Calculated properties

According to EV93, the Hf<sub>2</sub>TaMoSi<sub>2</sub> (100) surface (#31) (5.3 Å thick layer) has an electron work function of 3.44 eV.

According to HSE06, the (110) surface of Sr2PtH6 (Cmce) (10.2 Å film) has a computed bandgap energy of 2.85 eV.

At the HISS level, the TiVO<sub>4</sub> (001) surface (#51) (9.4 Å thick layer) shows a valence band maximum below the vacuum level of 7.25 eV.

At the PBEsol level, Mg<sub>6</sub>Y<sub>6</sub>PdPtAg<sub>2</sub>Al<sub>2</sub> (#174) shows a cell volume per atom of 22.3 Å3/atom.

At the AM05 level, the PbCdSTe (11-20) surface (#160) (4.2 Å thick layer) (remark: doubtful: it includes the strain energy of another functional's geometry) shows an E<sub>surf</sub> of 0.16 J/m2.

At the PBEsol level, a neutral Sn vacancy (site 2 of 2) in Y8Sn5Bi (I-4) (28-atom cell, from the pure elements) shows a formation enthalpy of 3.33 eV.

At the HSE06 level, the LiScSi<sub>2</sub>O<sub>6</sub> clinopyroxene (001) surface (#15) (5.0 Å thick layer) shows a computed bandgap energy of 4.76 eV.

At the HSE06 level, CoRhCu2Al4 (Cmm2) shows a near-Fermi-level density of states (DOS, window half-width ≈ 0.4 eV) of 0.084 states/eV per atom.

At the r2SCAN level, Pb substituting for Bi in MnBiSe<sub>2</sub>I (#12) (site fraction 1/6) (remark: not the ground state) shows a total magnetic moment per cell of 29 Bohr magnetons and a largest single-site spin moment (m<sub>max</sub>) of 4.544 Bohr magnetons.

According to LDA, Rh substituting for Mg in zincblende magnesium selenide (#216) (Rh doping level: 12.5%) (remark: doubtful: the moment doesn't fit the electron count, so bands are partly filled on this k-mesh) has a total magnetic moment per cell of 1.449 Bohr magnetons and a largest single-site spin moment (m<sub>max</sub>) of 0.863 Bohr magnetons.

At the BEEF-vdW level, Cu substituting for Pd (site 3 of 4) in keithconnite (Pd<sub>20</sub>Te<sub>7</sub>) (site fraction 1/20) shows a near-Fermi-level density of states (DOS, window half-width ≈ 0.4 eV) of 0.441 states/eV per atom.

At the PBEsol level, Ba<sub>2</sub>SrGa (#123) (remark: without LO-TO splitting) shows a maximum zone-center phonon frequency (no LO-TO splitting) of 106 1/cm.

At the PET-OMAD-S (machine-learned potential) level, the neutral S vacancy (site 1 of 7) in Pb<sub>3</sub>Bi<sub>2</sub>S<sub>6</sub> (#2) (44-atom simulation cell, with respect to the elemental phases) shows a formation enthalpy of 1.96 eV.

According to PBEsol, the neutral In vacancy in Au<sub>2</sub>InGa<sub>2</sub> (#194) (30-atom simulation cell, with respect to the elemental phases) has a formation enthalpy of 1.76 eV.

According to PBEsol, a sheet of Sn2S3Se has a valence band maximum below the vacuum level of 6.46 eV.

At the PBEsol level, CaMgSi<sub>2</sub>P<sub>4</sub> (#82) shows a computed bandgap energy of 1.00 eV.

According to r2SCAN, Mn substituting for vanadium in α-vanadium(V) oxide (Mn doping level: 25%) has a cell parameter a of 3.602 angstrom, a cell length b of 11.18 angstrom, a mean dopant-site bond length (CN = 5) of 1.783 angstrom and a per-atom volume change ΔV/V<sub>0</sub> of 0.406 %.

At the r2SCAN level, Hf4AgAu3Cu16 (P-43m) shows a cell volume per atom of 13.6 Å3/atom.

According to r2SCAN, ZrTiGe2O8 (I-4) has a modulus of rigidity (Hill average) of 81.06 GPa, an E<sub>VRH</sub> of 216.8 GPa, a mixing enthalpy with respect to I41/a ZrGeO<sub>4</sub> and I41/a TiGeO<sub>4</sub> of 18.07 meV/atom, an isotropic Poisson ratio (VRH) of 0.337, a longitudinal acoustic velocity (polycrystalline average) of 7.590 km/s and an isotropic aggregate V<sub>S</sub> of 3.764 km/s.

At the PBEsol level, ordered Li<sub>3</sub>AcAs<sub>1.5</sub>P<sub>0.5</sub> (#8) shows a longitudinal acoustic velocity (polycrystalline average) of 4.442 km/s, an isotropic aggregate V<sub>S</sub> of 2.726 km/s and a Debye temperature (elastic) of 332.7 K.

At the PBEsol level, Ra<sub>2</sub>SrPo<sub>3</sub> (#164) shows a cell parameter a of 5.023 angstrom, a cell length c of 12.33 angstrom, a volumetric mass density of 7.193 g/cm3, an avg. NN distance r<sub>NN</sub> of 3.526 angstrom and a shortest interatomic distance of 3.436 angstrom.

According to PBEsol, Ni<sub>4</sub>S (#114) (remark: without LO-TO splitting) has a maximum zone-center phonon frequency (no LO-TO splitting) of 407 1/cm.

At the LDA level, Au<sub>3</sub>Cu (#221) shows a near-Fermi-level density of states (DOS, window half-width ≈ 0.4 eV) of 0.297 states/eV per atom.

At the r2SCAN+D3(BJ)-ATM+SOC level, the PdAuAl<sub>4</sub> (101) surface (#123) (10.3 Å thick layer) shows a near-Fermi-level density of states (DOS, window half-width ≈ 0.2 eV) of 0.346 states/eV per atom.